Computed values

Q: What does DFT-r2SCAN give for tetragonal Ru2VTi (P4/mmm, tetragonal)?
A: The energy of formation is -0.56 eV per atom.

Q: What does DFT-r2SCAN give for trigonal Zn3Pd2Mg4 (P-3m1, trigonal)?
A: The energy of formation is -0.37 eV per atom.

Q: What does DFT-r2SCAN give for hexagonal Co5FeGe3 (P63/mcm, hexagonal)?
A: The energy of formation is 0.01 eV per atom.

Task: estimate the r²SCAN+U result for triclinic Np2TlK2O7 (P-1, triclinic).
Answer: energy of formation -2.58 eV per atom

Q: What does DFT-r2SCAN give for tetragonal InRh4Ti5 (P4/mmm, tetragonal)?
A: The energy of formation is -0.69 eV per atom.

Q: What does DFT-r2SCAN give for triclinic In3Sr8 (P-1, triclinic)?
A: The energy of formation is -0.37 eV per atom.

Task: estimate the DFT-r2SCAN result for LaPtCuGa2 (P4/nmm).
Answer: energy of formation -0.75 eV per atom

Task: estimate the r²SCAN+rVV10 result for monoclinic CrAsF (Pc, monoclinic).
Answer: energy of formation -1.21 eV per atom

Q: What does r²SCAN+rVV10 give for monoclinic AgOF2 (C2, monoclinic)?
A: The energy of formation is -0.94 eV per atom.

Task: estimate the DFT-r2SCAN result for VMnB4 (I-4m2).
Answer: energy of formation -0.50 eV per atom

Task: estimate the DFT-r2SCAN result for triclinic VTi5S10 (P-1, triclinic).
Answer: energy of formation -1.54 eV per atom

Task: estimate the DFT-r2SCAN result for tetragonal Sn6Au4Sr (I-42m, tetragonal).
Answer: energy of formation -0.24 eV per atom